With GGA-PBEsol, we obtain for Ti diffusion along the (11-21)[1-100] symmetric tilt grain boundary in hcp Ru (remark: the same calculation in r2SCAN missed its lab check) a ΔE_seg (reference: most stable solute site in bulk Ru, negative = segregation favored) of -0.44 eV.